Computed values

[OFR2] ScNi4As2 in P4_2/mnm, yttrium on the scandium site (Y_Sc), site fraction 1/4: DOS within ~0.4 eV of EF = 0.744 states/eV per atom
[r2SCAN] Si7C5Ge2 in Imm2: DOS within ~0.4 eV of EF = 0.116 states/eV per atom
[TPSS] rock-salt ScN in Fm-3m, neutral C interstitial, 32-atom cell: DOS within ~0.4 eV of EF = 0.135 states/eV per atom
[r2SCAN] Ba2YMoO6 in Fm-3m, Sn substituting for Mo, 1 in 4: DOS within ~0.4 eV of EF = 0.293 states/eV per atom